First-principles data

non-crystalline InGaZnO4, O atom (of a hydroxyl; neighbours Zn at 1.97 Å (which has 4 O), Zn at 2.10 Å (5 O), In at 2.18 Å (6 O); H at 0.993 Å; 0.99 Å from the defect) at interstitial H (charge -1; as a hydroxyl; nearest metals Zn at 2.4 Å, Zn at 2.5 Å, Zn at 2.6 Å, In at 2.6 Å and Ga at 2.8 Å) / r²SCAN (remark: such values missed their lab check; a learned potential made the glass; it may ionize in a larger cell; metals trap two of the electrons, and in HSE06 such forms are almost never as stable as charge +1) / ¹⁷O QCC (C_Q) -4.44 MHz / η_Q 0.30
gas-phase reaction Ti(NMe2)4(thf) → Ti(NMe2)4 + THF, thf: tetrahydrofuran / ωB97M-V//PBE0-D3(BJ) (remark: not checked against measurements; a ligand is only loosely held) / bond strength as the dissociation enthalpy at T = 298 K 21.5 kJ/mol / free energy change ΔG for the reaction at 298 K, 1 bar -27 kJ/mol / free energy change ΔG for the reaction at 500 K, 1 bar -63 kJ/mol / free energy change ΔG for the reaction at 700 K, 1 bar -99 kJ/mol
reaction Rh(EtCp)(cod)* + O* → Rh(cyclo[CH2CH2CHCHCH2CHCHCH])(EtCp)* + OH* on Rh(211), cod: 1,5-cyclooctadiene / harmonic transition-state theory on optB88-vdW//rev-vdW-DF2 (remark: the same calculation in rev-vdW-DF2 missed its lab check on barriers) / 200 °C forward rate constant per site at unit coverages, log10(k/s⁻¹) -1.3 / 300 °C forward rate constant per site at unit coverages, log10(k/s⁻¹) 1.3 / 400 °C forward rate constant per site at unit coverages, log10(k/s⁻¹) 3.2 / log10 k_b (s⁻¹ per site, unit coverages) at 300 °C -9.0
dissociation step *CH3C(O)2CHC(CH3)O → *CH3C(CH)O + *CH3C(O)O on the (111) facet of Ni / r2SCAN+rVV10//rev-vdW-DF2 (remark: not checked against measurements) / ΔE_rxn (species adsorbed separately) -0.80 eV
amorphous HfO2 with 6.7 OH/nm², HfI4 adsorbed on a full inhibitor layer of acetylacetone (enol) (bound by Hacac + OH* → C5H7O2* + H2O; 3.3 per nm²), less one molecule per cell,, cell footprint 1.19 nm², gas pressure set to 10 Pa / transition-state theory on ωB97M-V//r2SCAN+rVV10 (remark: not checked against measurements; one patch of a glass that a learned potential made; with estimated vibrations) / lg θ_eq for molecular adsorption at 250 °C, with no reactions considered 0.0
diamond cubic Si (space group Fd-3m), point defect Au_Si / DD-RSH-CAM / nearest-neighbour Au–Si distance, charge state +1 2.40 Å / displacement of Au from the lattice site in charge state +1 0.18 Å / nearest-neighbour Au–Si distance, charge state 0 2.38 Å / displacement of Au from the lattice site in charge state 0 0.15 Å / nearest-neighbour Au–Si distance, charge state -1 2.37 Å / displacement of Au from the lattice site in charge state -1 0.11 Å
4H-SiC (P63mc) with Bi on 2.78% of the C sites (1.3×10²¹ cm⁻³), periodic array of neutral dopants, site beside 4 Si (hexagonal), at the undoped r2SCAN lattice, site symmetry 3m, no spin-orbit coupling / HSE06 on r2SCAN geometries (remark: not checked against measurements; another form is close in energy, and other methods may prefer it; the band is ill-defined, so it's taken as rigid; dopant states pin the Fermi level, so the carrier count is an estimate) / E_F − E_C 0.356 eV
clean Cu(111) surface, tetrakis(dimethylamido)titanium adsorbed, 0.88 nm² supercell / r2SCAN+rVV10 (remark: crowded by its periodic images) / minimum N(molecule)–Cu(surface) distance 2.14 Å / minimum Ti(molecule)–Cu(surface) distance 2.98 Å / largest Ti-N bond stretch on adsorption 5 % / net Bader charge of the adsorbed molecule 0.00 e
bare W(110), reaction Hf(OtBu)4 → C16H35HfO4* + H* (by C-H scission; Hf(OtBu)4 = tetrakis(tert-butoxo)hafnium) at a full inhibitor layer of butanal (bound by butanal → C4H7O* + ½ H2; 4.0 per nm²), 1.48 nm² cell, gas at 10 Pa / transition-state theory on r2SCAN+rVV10 (remark: not checked against measurements; with estimated vibrations) / Arrhenius activation energy of the reaction from the adsorbed state at 250 °C 2.29 eV / log10(A / s⁻¹) for the reaction from the adsorbed state at 250 °C 9.7 / log10 k_fwd (k_fwd in s⁻¹, adsorbed reactant) at 250 °C -12.3 / log k_b (base 10, backward reaction, s⁻¹) at 250 °C 6.3 / log10 of the reaction probability per impingement at T = 250 °C -26.7
Ru(0001) with one hcp-bound O atom per four top-layer Ru atoms (2×2 periodicity), Al atom (bonded to 2 C and Cl, and to O of the surface) of intact adsorbed AlMe2Cl, adsorbed at an areal density of 0.99/nm² / r2SCAN ΔSCF on r2SCAN+rVV10 geometries (remark: not checked against measurements) / ΔBE(Al 2p3/2) vs. Al bonded to 2 C and Cl in AlMe2Cl(g) (adsorbate-free surface work function added) -2.37 eV / initial-state part of the Al 2p3/2 shift (relative to Al bonded to 2 C and Cl in gaseous AlMe2Cl, after adding the adsorbate-free surface's work function) -0.33 eV / final-state (screening) part of the Al 2p3/2 shift (relative to Al bonded to 2 C and Cl in gaseous AlMe2Cl, after adding the adsorbate-free surface's work function) -2.04 eV
BPSG (Si28B6P4O75 model, Si:B:P = 14:3:2), reaction Si-O + H2 → Si-H + H-O of one molecule with one Si-O bond, for one representative 1.61 Å Si–O bond, attacked Si coordinated by 4 O, leaving O by 2 Si, Si–O–Si angle 137° / r2SCAN on r2SCAN+rVV10 geometries (remark: barely checked against measurements; the glass is a bond-switching model; probably about 0.2 eV too low, to judge by coupled cluster on molecules) / TS energy (relative to the isolated molecule and bare glass) 2.80 eV / barrier height from the molecule's lowest-energy configuration adjacent to the bond 2.69 eV
adlayer of Cp on Si-terminated C54-TiSi2(111), surface cell area 1.36 nm² / RPBE//rev-vdW-DF2 (remark: not checked against measurements) / mean formation energy per adsorbate at 1.5 per nm², against CH4(g) and H2(g) 6.88 eV / mean formation energy per adsorbate at 2.2 per nm², against CH4(g) and H2(g) 6.97 eV / mean formation energy per adsorbate at 2.9 per nm², against CH4(g) and H2(g) 7.04 eV / mean formation energy per adsorbate at 3.7 per nm², against CH4(g) and H2(g) 7.12 eV / mean formation energy per adsorbate at 4.4 per nm², against CH4(g) and H2(g) 7.30 eV
PSG with a 1:8 P:Si atomic ratio (modeled as Si32P4O74), one CO molecule / transition-state theory on rev-vdW-DF2 on r2SCAN+rVV10 geometries (remark: not checked against measurements; the glass is a bond-switching model; uncertain by an order of magnitude or more; a real film may be far more permeable; in some cells what the saddle joins is unconfirmed, or the top is approximate, as no saddle converged) / dilute-gas permeability at 25 °C (log10 of the value in mol/(m s Pa), median of 5 cells) -31.7 / dilute-gas permeability at 200 °C (log10 of the value in mol/(m s Pa), median of 5 cells) -25.8 / dilute-gas permeability at 400 °C (log10 of the value in mol/(m s Pa), median of 5 cells) -22.7 / dilute-gas permeability at 900 °C (log10 of the value in mol/(m s Pa), median of 5 cells) -19.5
CoCp adsorbed on Co/Si-terminated CoSi(100) precovered with 13.7 Si per nm², 1.17 nm² cell / r2SCAN+rVV10//rev-vdW-DF2 (remark: the same calculation in rev-vdW-DF2 missed its lab check on clean surfaces; the slab's lower magnetic state isn't used) / formation energy, ΔE_form, using solid Co, CH4 gas and H2 gas as references 5.26 eV / adsorption energy relative to that on the clean surface (positive = destabilized) 0.25 eV
beryllium–titanium neutral-atom pair in isolation, lowest-energy electronic solution found, vs. two non-interacting atoms / scalar-relativistic Hartree-Fock (remark: not checked against measurements) / energy relative to the separated atoms at R = 2.2 Å 0.779 eV
zinc blende GaAs (space group F-43m), point defect Al_i, defect charge of +1 / GGA-PBEsol / on-site IFC of Al (softest axis) 7.1 eV/Å² / Al self-force constant in the principal direction of intermediate stiffness 7.1 eV/Å² / maximum principal value of the onsite force-constant tensor Φ_ii of the aluminum atom 12.0 eV/Å²
beta-Si3N4 (space group P63/m), Ge on Si's site next to O on N's site, charge 0, spin 1/2, on the N site with 3 Si at a mean 1.73 Å, about Cs symmetry, nucleus: N with 2 Si at 1.72 Å and 1 Ge at 1.84 Å, 1.84 Å from the atom with the most spin / r2SCAN on HSE06 geometries (remark: this charge is never the stable one; in a test radical the isotropic part was over 25% off the all-electron value) / a_iso(¹⁴N) 16.0 MHz / ¹⁴N anisotropic hyperfine constant b (A∥ = a + 2b) 8.16 MHz
wurtzite AlN, point defect N_Al, charge -2, spin 1, about Cs symmetry, nucleus: N with 1 N at 1.33 Å, part of the defect and with the most spin / r2SCAN on HSE06 geometries / C_Q(¹⁴N) 0.92 MHz / spin-up minus spin-down electron count in the atom's Voronoi cell 1.328 electrons
ZrO2 (space group Pca21), N on O's site, on the 4a site with 3 Zr + 1 O neighbours at a mean 2.23 Å / HSE06 (remark: an unsure finite-size correction; the carriers may be the host's own; a charge may not be stable; the host's gap may be too narrow; not checked against measurements) / (4+/5+) CTL above the VBM 0.36 eV / (4+/5+) CTL below the CBM 5.17 eV
NiAl (space group Pm-3m), point defect N_i, most stable configuration, N chemical potential from NH3 (reactant) and H2 (product) / RPBE on rescaled r2SCAN geometries (remark: not checked against measurements) / solution energy E_sol excluding zero-point energy 2.67 eV / impurity solution energy after r2SCAN zero-point correction 2.26 eV
trimethyl(pyrrolidino)silane adsorbed on bare α-MoO3(010), not dissociated, surface concentration 0.77E14 cm-2 / r2SCAN+rVV10 (remark: not checked against measurements; the gap nearly closes, so it's sensitive to the cell and method; at best metastable, as a reacted form is lower in r2SCAN+rVV10) / adsorption energy E_ads (negative = exothermic) -0.92 eV
ZnO (P63mc) with Zr on 6.25% of the Zn sites (2.6×10²¹ cm⁻³), periodic array of neutral dopants, at the undoped r2SCAN lattice, no spin-orbit coupling / HSE06 on r2SCAN geometries (remark: not checked against measurements) / band velocity at the Fermi surface normalized to the undoped band's (corrected for the dopant array's band folding) 1.01 / Fermi-surface spectral weight of the unfolded band 88 % / proportion of the band's wavefunction weight on Zr sites at E = E_F 4.4 % / pre-doping band weight on the replaced atom at E_F 2.6 %
wurtzite GaN (space group P63mc), point defect Na_Ga, total magnetic moment 3 μB for q = +1 and 2 μB for q = 0 / DD-r2SCAN (remark: the spin is unsure; the carrier changes its orbital on the way; such barriers missed their lab check, and real ones can be far lower) / hole capture barrier E_b (classical, CCD, initial charge state q = 0) 0.05 eV / Marcus hole-capture barrier, q = 0 0.02 eV
CHCC on the Si-terminated PtSi(011) surface (axes b < a < c) / rev-vdW-DF2 / net adsorbate charge (Bader partitioning of the electron density) -1.59 e / adsorbate-induced work function change, one adsorbate per 1.58 nm² 0.07 eV / harmonic ν_max of the adsorbate 3105 cm-1